DFT results

[r2SCAN meta-GGA] bismuth platinum selenide BiPtSe in P2₁3: K_0 = 101 GPa
[r2SCAN meta-GGA] tungsten molybdenum antimonide W₂₄Mo₇Sb in Fm3̄m: K_0 = 303 GPa
[r2SCAN meta-GGA] scandium germanide ScGe in Cmcm, (010) surface: non-dissociative CH₄ adsorption energy with the r2SCAN functional = -0.17 eV
[the RPA on a reaction (on r2SCAN's orbitals, with some energies from r2SCAN+rVV10)] barium strontium zinc phosphide BaSrZnP₂ in Cmc2₁, reaction: uptake_O2 (remark: with the correction of another form of a product): exothermicity of O₂ uptake (RPA) = 8.59 eV per molecule
[r2SCAN+U] yttrium nickel manganese oxide Y₄NiMn₃O₁₂ in P1̄: theoretical smallest valence-to-conduction band separation at the same k-point = 0.62 eV
[r2SCAN+rVV10] In2SeS in P3m1: heat of formation = -0.52 eV/atom
[the study of a defect (r2SCAN+rVV10, against HSE06's band edges)] In4Te3 in Pnnm, interstitial Zn: mid-gap defect formation energy in the most favourable chemical-potential limit = 0.31 eV, energy to form the interstitial from its elemental reservoir at a mid-gap Fermi level = 0.12 eV
[r2SCAN+rVV10] MgCdGe2As4 in I-4, (101) surface: surface energy γ = 0.85 J m⁻²
[derived from a search for surface states (r2SCAN)] β-Ti₄Bi₂O₁₁: surface band gap as a percentage of the bulk gap at the semi-local level = 100 %
[HSE06 hybrid DFT] yttrium scandium oxide YSc₃O₆ in P2₁/m: heat of formation = -3.67 eV/atom
[r2SCAN meta-GGA] zirconium tungsten silicide Zr₂W₃Si₄ in Pnma, (011) surface: surface energy γ = 2.11 J m⁻²
[r2SCAN+rVV10] BeCu₂GeTe₄ in I4̄2m: magnetic moment per atom = 0.00 μB per atom